Computed values

DFT (PBEsol) run on CoCrP2 in P21/m, (010) surface, 9.2 Å film finished: mean nearest-neighbor separation = 2.203 Å, slab thickness between the outermost nuclei = 7.796 Å, shortest interatomic distance = 2.086 Å
r2SCAN meta-GGA run on LiTaCoAl(110) slab in F-43m, 8.3 Å thick layer finished: mean nearest-neighbor separation = 2.461 Å, slab thickness between the outermost nuclei = 8.951 Å, shortest interatomic distance = 2.358 Å
DFT (PBEsol) run on Mn5Ge in Cmmm, (100) surface, 5.6 Å film (remark: doubtful) finished: mean nearest-neighbor separation = 2.406 Å, slab thickness between the outermost nuclei = 4.218 Å, shortest interatomic distance = 2.363 Å
DFT (PBEsol) run on MoIrAl, (001)-cut slab, film thickness ca. 11 Å, Miller–Bravais indices {10-10} in the hexagonal parent, Cu substitution at the outermost Al positions finished: mean nearest-neighbor separation = 2.452 Å, out-of-plane distance between the outermost atoms = 10.03 Å, separation between a replacement atom and the closest atom in the rest of the thin film = 2.474 Å
r2SCAN meta-GGA run on CaMgAuIn in C2/m, (110) surface, 4.1 Å film finished: mean nearest-neighbor separation = 2.737 Å, slab thickness between the outermost nuclei = 2.921 Å, shortest interatomic distance = 2.620 Å
r2SCAN meta-GGA run on Ni8ZnSi2(001) slab in Immm, 10.6 Å thick layer finished: mean nearest-neighbor separation = 2.324 Å, slab thickness between the outermost nuclei = 9.105 Å, shortest interatomic distance = 2.255 Å
r2SCAN meta-GGA run on Zn3Se2Te(10-10) slab in P6_3mc, 3.5 Å thick layer finished: mean nearest-neighbor separation = 2.408 Å, slab thickness between the outermost nuclei = 2.279 Å, shortest interatomic distance = 2.370 Å
DFT (PBEsol) run on half-Heusler LuPtSb in F-43m, (110) surface, 9.1 Å film finished: mean nearest-neighbor separation = 2.715 Å, slab thickness between the outermost nuclei = 7.136 Å, shortest interatomic distance = 2.639 Å